We ran r2SCAN+rVV10 on K2Sn2S3 in P21/c and found that its energy of formation is -0.92 eV per atom.